## Ti2Ag3 in P4/nmm
PBEsol+DMFT results
calculated electronic band gap: 0.00 eV

## LaZr2Pd2 in I4/mmm, No. 139
HSE06 hybrid DFT results
calculated electronic band gap: 0.00 eV

## CdGa4Se7 in C2/c, No. 15
evGW0@r2SCAN results
calculated electronic band gap: 1.15 eV

## CoAgCuAl in Pmmm, No. 47
PBEsol+SOC results
calculated electronic band gap: 0.00 eV